DFT results

CuAuI2 in I-42d by r²SCAN+rVV10 => electron DOS mass 0.11 m0, minimum directional electron effective mass 0.12 m0, heaviest principal electron mass 0.13 m0, energy of the next band above the CBM at the same k-point, relative to the CBM 1.73 eV, hole density-of-states effective mass 1.32 m0, effective hole mass m$_h$* along the direction of smallest mass 0.71 m0
Ga$_2$InSe$_3$ in C2/c, no. 15 by r²SCAN+rVV10 => electron DOS mass 0.14 m0, minimum directional electron effective mass 0.14 m0, heaviest principal electron mass 0.15 m0, energy of the next band above the CBM at the same k-point, relative to the CBM 0.51 eV, hole density-of-states effective mass 0.73 m0, effective hole mass m$_h$* along the direction of smallest mass 0.14 m0
CdAs$_2$ in I4$_1$22, no. 98 by r²SCAN+D4 => electron DOS mass 0.30 m0, closest approach in energy of the next band to the lowest conduction band in the vicinity of the CBM 1.90 eV, minimum directional electron effective mass 0.11 m0, heaviest principal electron mass 0.45 m0, energy of the next band above the CBM at the same k-point, relative to the CBM 2.66 eV, hole density-of-states effective mass 0.54 m0 [expt.: electron mass = 0.2 m_e]
Li$_8$TeO$_6$ in R-3, no. 148 by r2SCAN => electron DOS mass 2.38 m0, minimum directional electron effective mass 0.93 m0, heaviest principal electron mass 1.12 m0, energy of the next band above the CBM at the same k-point, relative to the CBM 0.69 eV, hole density-of-states effective mass 19.09 m0, effective hole mass m$_h$* along the direction of smallest mass 7.29 m0
LiBiO2 in Ibam by r2SCAN => electron DOS mass 1.72 m0, minimum directional electron effective mass 0.19 m0, energy of the next band above the CBM at the same k-point, relative to the CBM 0.14 eV, hole density-of-states effective mass 3.47 m0, effective hole mass m$_h$* along the direction of smallest mass 0.50 m0, energy separation between the highest and second-highest valence bands at the VBM k-point 0.34 eV
InBiO$_3$ in Pnma, no. 62 by r2SCAN => electron DOS mass 1.10 m0, minimum directional electron effective mass 0.50 m0, heaviest principal electron mass 0.85 m0, energy of the next band above the CBM at the same k-point, relative to the CBM 0.98 eV, hole density-of-states effective mass 5.50 m0, effective hole mass m$_h$* along the direction of smallest mass 2.54 m0
GaZn$_2$PS$_2$ in Imm2, no. 44 by r²SCAN+rVV10 => electron DOS mass 0.18 m0, minimum directional electron effective mass 0.17 m0, heaviest principal electron mass 0.20 m0, energy of the next band above the CBM at the same k-point, relative to the CBM 1.05 eV, hole density-of-states effective mass 1.01 m0, effective hole mass m$_h$* along the direction of smallest mass 0.27 m0
Sn$_2$ZnCaP$_4$ in I-4, no. 82 by r2SCAN => electron DOS mass 0.14 m0, minimum directional electron effective mass 0.15 m0, heaviest principal electron mass 0.16 m0, energy of the next band above the CBM at the same k-point, relative to the CBM 0.62 eV, hole density-of-states effective mass 2.28 m0, effective hole mass m$_h$* along the direction of smallest mass 1.20 m0